DFT results

AsSeCl, free-standing 2D crystal; HSEsol (remark: doubtful); IP: 6.2 eV
trigonal W2SSeTe2 (space group P3m1, trigonal), neutral Se vacancy (V_Se), periodic cell with 24 atoms; r2SCAN+rVV10; average nearest-neighbor outward relaxation at the defect site: -0.109 Å; maximum change in position of a host atom: 0.132 Å
cubic VRuRhZn (space group F-43m, cubic), Mo at the vanadium position (Mo_V), substitution level 1/8; PBEsol; substitution energy: 1.2 eV
HfCrAl4 (space group Pmma), (001) surface, 13.1 Å film; HSE12; computed band gap Eg: 0.0 eV
triclinic K6CuSi2O8 (space group P-1, triclinic), S at the O position (S_O) (site 3 of 4), dopant: S, 4.17%; ωB97X (remark: doubtful); computed largest energy gap near the Fermi level: 8.246 eV; computed gap between the highest occupied and lowest unoccupied levels: 8.246 eV; net spin magnetisation per cell: 1 Bohr magnetons; largest atomic spin magnetic moment: 0.657 Bohr magnetons
tetragonal VPd (001) (space group P4/nmm, tetragonal), slab thickness = 11.9 Å; HISS; computed band gap Eg: 0.0 eV
hexagonal In3BN4 (space group P6_3mc, hexagonal), P at the N position (P_N) (site 1 of 2), substitution level 1/16; r2SCAN-L; computed gap between the highest occupied and lowest unoccupied levels: 0.000 eV
orthorhombic europium(II) hydride (space group Pnma, orthorhombic); PBEsol; heat of formation: -0.7 eV atom⁻¹
tetragonal Mg2STe (110) (space group I-42d, tetragonal), slab thickness = 4.3 Å; HISS (remark: doubtful: it includes the strain energy of another functional's geometry); surface energy γ: 0.4 J/m2
trigonal Ga5AlAs6 (space group P31m, trigonal); HSE06; computed largest energy gap near the Fermi level: 1.463 eV; computed gap between the highest occupied and lowest unoccupied levels: 1.463 eV
monoclinic AgAuS2 (space group P2_1/c, monoclinic), neutral Ag vacancy (V_Ag), 32-site supercell, all Δμ = 0 relative to the elemental phases; r2SCAN; E_form: 1.1 eV
BaAg2Ge2, (100) thin film, roughly 9 Å in thickness, outermost Ag sites occupied by Au; PBEsol; electron work function: 3.9 eV
hexagonal Sr2Ag3In6 (10-10) (space group P-62m, hexagonal), slab thickness = 14.6 Å; PBEsol; surface energy γ: 0.7 J/m2
orthorhombic W2TiMoTe8 (space group Pmm2, orthorhombic), Bi at the Ti position (Bi_Ti), substitution level 1/4; r2SCAN+rVV10; substitution energy: 3.6 eV
orthorhombic ZrVCo (space group Imma, orthorhombic); PET-OMat-S (machine-learned potential) (remark: doubtful: the cell and its end members may not have kept one structure); V2Co–Zr2Co mixing energy (I4/mcm endmembers as reference): -76.88 meV atom⁻¹
orthorhombic Y8C2Bi3Sb (space group Amm2, orthorhombic); HSE06; average DOS within approximately ±0.4 eV of the Fermi level: 0.610 states/eV per atom
Ta3W (space group R-3m), neutral Ta-on-W antisite, 32-atom cell; HSE06; average DOS within approximately ±0.4 eV of the Fermi level: 0.856 states/eV per atom
Fe2CoNi3 (space group Cmmm), (010) surface, 15.7 Å film; PBEsol; magnetic moment per atom: 1.5 μB/atom
hexagonal ZrPdAg (10-10) (space group P6_3/mmc, hexagonal), slab thickness = 12.3 Å; HSE12s; electron work function: 3.3 eV
rhombohedral Y5N (11-20) (space group R-3m, rhombohedral), slab thickness = 6.9 Å; PBEsol; computed band gap Eg: 0.0 eV
monoclinic Mg4Pd2Sn5 (space group P2/m, monoclinic), Cd at the Sn position (Cd_Sn) (site 2 of 3), substitution level 1/15; HSE06; average DOS within approximately ±0.4 eV of the Fermi level: 0.287 states/eV per atom
TiMnO4 (space group P2/c); HSE12s (remark: not the ground state); computed largest energy gap near the Fermi level: 2.660 eV; computed gap between the highest occupied and lowest unoccupied levels: 2.660 eV; largest atomic spin magnetic moment: 3.060 Bohr magnetons
CaPtN (space group P42/mmc), neutral N vacancy, 24-atom cell; PBEsol; average DOS within approximately ±0.4 eV of the Fermi level: 0.304 states/eV per atom
SrMnIrP2 (space group I-4m2); mBEEF (remark: doubtful: it includes the strain energy of another functional's geometry); heat of formation: -0.7 eV atom⁻¹
trigonal Sc3Sb2S (11-20) (space group P-3m1, trigonal), slab thickness = 3.9 Å; LDA; average DOS within approximately ±0.2 eV of the Fermi level: 0.525 states/eV per atom
rhombohedral Cd2Zn5S6Se (space group R3m, rhombohedral), neutral Zn vacancy (V_Zn) (site 2 of 5), 42-site supercell, all Δμ = 0 relative to the elemental phases; TM (remark: doubtful: it includes the strain energy of another functional's geometry); E_form: 3.8 eV
rhombohedral MnCr2GeSe6 (space group R3, rhombohedral), neutral Se vacancy (V_Se) (site 2 of 2), periodic cell with 30 atoms; PBEsol; average DOS within approximately ±0.4 eV of the Fermi level: 0.460 states/eV per atom; electron spin polarization in an energy window around EF: 32.76 %; net spin magnetisation per cell: 29 Bohr magnetons; largest atomic spin magnetic moment: 3.586 Bohr magnetons
tetragonal W2GaSi3 (space group P4mm, tetragonal), neutral Ga vacancy (V_Ga), 24-site supercell, all Δμ = 0 relative to the elemental phases; r2SCAN; E_form: 2.9 eV
orthorhombic In2Ga2P3As (space group Amm2, orthorhombic), Ti at the In position (Ti_In), substitution level 1/8; r2SCAN+rVV10; substitution energy: -0.1 eV
cubic Sc6Al2O (space group Fm-3m, cubic), N at the O position (N_O), substitution level 1/4; LDA (remark: doubtful: it includes the strain energy of another functional's geometry); substitution energy: 1.9 eV
MoRu2Al (space group P4/mmm), (110) surface, 6.3 Å film; vdW-DF3-opt1; electron work function: 5.0 eV
tetragonal V5B2P (space group I4/mcm, tetragonal), neutral H in an interstitial position (H_i), 32-site supercell, all Δμ = 0 relative to the elemental phases; MACE-MPA-0 (machine-learned potential); E_form: -0.4 eV